When LaBi2Cu3O3Se3 (Pmmn) is calculated with r2SCAN meta-GGA, the ΔHf is -1.2 eV/atom.
We ran r2SCAN+rVV10 on cubic As16CrGa12Mg3 (I-43m) and found that its ΔHf is -0.3 eV/atom.
We ran r2SCAN meta-GGA on trigonal AlOs3Ti2 (P-3m1) and found that its ΔHf is -0.7 eV/atom.
We ran r2SCAN+U on Al3UMo4O20 (P1) and found that its ΔHf is -2.4 eV/atom.
When hexagonal C5Hf2TiWZr (P6_3mc) is calculated with r2SCAN meta-GGA, the ΔHf is -0.8 eV/atom.
When tetragonal Al5CuV2 (P4/mmm) is calculated with r2SCAN meta-GGA, the ΔHf is -0.2 eV/atom.
When LiCuMg11Zn15Te27 (R3m) is calculated with r2SCAN meta-GGA, the ΔHf is -0.7 eV/atom.
When cubic OsSTe (P2_13) is calculated with r2SCANh, the ΔHf is -0.3 eV/atom.
When monoclinic Be7BrCu16KSi8Te31 (Cm) is calculated with HSEsol, the ΔHf is -0.3 eV/atom.
We ran r2SCAN+rVV10 on triclinic CsS3Se3 (P-1) and found that its ΔHf is -0.4 eV/atom.
We ran r2SCAN meta-GGA on X2-Sc2SiO5 (C2/c) and found that its ΔHf is -3.6 eV/atom.
We ran r2SCAN+rVV10 on orthorhombic CsAlI4 (cesium tetraiodoaluminate) (Pnma) and found that its ΔHf is -1.2 eV/atom.